DFT results

Ni3PtAl8 (space group Pm-3m) was studied in HISS, where its volume equals 15 Å3/atom.

Within GGA-PBEsol, TiVWSi6 (space group Fmm2) is found to have a Debye temperature from elastic constants of 666.5 K.

Within GGA-PBEsol, Cs2PdH4 (space group P42/mnm) (+3.6% uniaxial strain along [001], other dimensions held) is found to have a lowest optical-branch frequency at the BZ center (negative for an imaginary mode) of 29.58 cm-1, an average high-frequency dielectric constant of 2.982, an orientationally averaged refractive index in the long-wavelength limit of 1.727 and an optical birefringence (extraordinary minus ordinary) of 0.025.

W2TaB2 (space group P4/mbm) was studied in SevenNet-0 (machine-learned potential), where its Hill shear modulus equals 71.67 GPa, its Young's modulus (Voigt–Reuss–Hill average) equals 199.0 GPa, its elastic stiffness constant C11 equals 365.9 GPa, its elastic stiffness constant C12 equals 256.1 GPa, its elastic stiffness constant C13 equals 263.1 GPa and its elastic stiffness constant C33 equals 385.9 GPa.

ScInS3 (space group P21/m) (-0.75% uniaxial strain along [010]) was studied in HSE06+D3, where its theoretical Eg^dir equals 2.965 eV, its strain-induced change in total energy equals 0.423 meV per atom and its longitudinal stress in uniaxial tension (+) or compression (−) equals -0.648 GPa.

ordered AlP0.4As0.6 (space group Imm2) was studied in r²SCAN, where its formation energy from the elements equals -0.7 eV/atom.

Within GGA-PBEsol, ordered Cd0.5Zn0.5SiSbP (space group C2) is found to have a formation energy from the elements of 0.0 eV/atom.

Within GGA-PBEsol, SrMgZnN2 (space group I4mm) is found to have a formation energy from the elements of -0.4 eV/atom.

Within TM, TaGe2 (tantalum digermanide) (space group Fddd) is found to have a N(E) within ~0.2 eV of EF of 0.326 states/eV per atom.

Ta2AgAl (space group I4/mmm) was studied in SevenNet-l3i5 (machine-learned potential), where its elastic stiffness constant C44 equals 68.68 GPa and its isotropic Poisson ratio (VRH) equals 0.395.

ScNi4Au (space group F-43m) was studied in SevenNet-0 (machine-learned potential), where its volume equals 13 Å3/atom.

Within LDA, OsHI6 (space group C2/m) (at 2 GPa) is found to have a N(E) within ~0.4 eV of EF of 0.897 states/eV per atom.